| Compound | Case | Functional | Remark | Absolute IR intensity A per cell (E ∥ surface, both directions summed) [km/mol] |
|---|---|---|---|---|
| (0001)-oriented β-Si3N4 with 6.0 NH2 and 6.0 NH surface species per nm² | band of the bend of NH bonded to Mo and N (the lower in wavenumber of 2 such; one mode per cell) at the reacting site after the step N-MoF5* + N2H4 → N-MoF4(NHNH2)* + HF (earlier: MoF6 binds at N-H and loses F as HF; one surface proton had also moved), 1.5 nm² supercell | GGA-PBEsol | not checked against measurements; the product may have lower forms; less sure, as it couples to atoms that were held; rough, from few k-points | 14 |